{"formula": "Si2ON2", "sg": "Cmc21", "case": "Pt on Si's site", "xc": "r2SCAN with HSE06 band edges", "remark": "spin-orbit coupling matters here, and is left out; less sure for a partly filled d or f shell; a charge may not be stable; the carriers may be the host's own; the host's gap may be too narrow", "trap level Et − Ev (2+/+) [eV]": 0.25, "trap depth Ec − Et (2+/+) [eV]": 6.37}
{"formula": "clean Cu(111)", "case": "Si atom (bonded to 3 H, and to 3 Cu of the surface) of intact adsorbed Si2H6, coverage 1.14 per nm²", "xc": "r2SCAN+rVV10", "remark": "partly dissociated, with a bond stretched by over 18%; at best metastable, as a reacted form is lower", "Si-H bond length (min) [angstrom]": 1.49, "longest Si-H bond distance [angstrom]": 1.61, "closest Si–Cu contact distance to the surface [angstrom]": 2.30, "longest adsorbate–surface Si–Cu bond [angstrom]": 2.42, "height relative to the topmost heavy atom of the surface before adsorption [angstrom]": 1.9}
{"formula": "gaseous CF3OCHF2", "case": "name: difluoromethyl trifluoromethyl ether", "xc": "r2SCAN-D4//ωB97X-D3(BJ)", "remark": "this method's mean absolute error is over its lab check's limit", "IP_vert [eV]": 13.00}
{"formula": "bare Pt(111) vs. a-HfO₂ (6.7 OH/nm²)", "case": "initial uptake of tetrakis(dimethylamido)hafnium with no inhibitor, precursor at 10 Pa", "xc": "transition-state theory on optB88-vdW//r2SCAN+rVV10 (no better than guessing on published processes)", "remark": "r2SCAN+rVV10 missed its lab check on sticking probabilities; first steps on ideal surfaces, not a film's selectivity; one patch of a glass that a learned potential made; this approach missed its lab check on selectivity; uptake on Pt(111) may be too high", "lg of the substrate-to-substrate uptake rate ratio, Pt(111) divided by HfO₂, T = 150 °C": 0.0, "lg of the substrate-to-substrate uptake rate ratio, Pt(111) divided by HfO₂, T = 250 °C": 0.0, "lg of the substrate-to-substrate uptake rate ratio, Pt(111) divided by HfO₂, T = 350 °C": 0.0}
{"formula": "W_Co in CoSi₂(111) (Si-terminated, site depth 0.7 Å)", "xc": "rev-vdW-DF2", "h_W above the clean-surface top atomic plane [angstrom]": -0.39, "displacement Δr of W from its nominal lattice site [angstrom]": 0.30, "shortest W–Si distance [angstrom]": 2.52, "QTAIM charge of W [e]": 0.09, "max. host atom displacement [angstrom]": 0.50}
{"formula": "alpha-cristobalite SiO₂(101) initially bearing 4.9 × 10¹⁴ F/cm², with one O replaced by 2 F at each of 1.8 × 10¹⁴ sites/cm²", "case": "reaction O(surface) + 2 HF(g) → 2 F(surface) + H2O(g), 1.63 nm² cell", "xc": "r2SCAN+rVV10", "remark": "not checked against measurements", "average ΔE of reaction over the coverage range from zero to the present coverage [eV]": -0.79, "ΔEr averaged over the coverage interval starting at 1.2 nm⁻² and ending at this coverage [eV]": -0.63}
{"formula": "trigonal tellurium", "sg": "P3₁21", "case": "interstitial Mg, with the pure elements as reservoirs", "xc": "r2SCAN+rVV10 with HSE06 band edges", "remark": "an unsure finite-size correction; a lower state may be missing; not checked against measurements", "defect formation energy at mid-gap [eV]": -0.44, "ground-state defect charge for EF − EV = Eg/2 [e]": 2}
{"formula": "interstitial O at the asymmetric 61.9° grain boundary (1 -5 5)/(-7 -1 1) (Σ17) in bcc Mo", "case": "site ranked 7 of 60 from the most stable by a learned potential, 0.71 solute atoms per nm²", "xc": "PBEsol + Landauer transport", "remark": "the same calculation in r2SCAN missed its lab check on pure metals' clean boundaries; the solute changed the boundary's structure", "excess specific resistance relative to the clean boundary [fΩ m²]": 0.082, "RA product [fΩ m²]": 0.981, "mean electron reflection probability for incidence from the (1 5̄ 5) grain [%]": 53.8, "mean electron reflection probability for incidence from the (7̄ 1̄ 1) grain [%]": 56.1, "area-normalized Landauer conductance [×10¹⁵ S/m²]": 0.5603}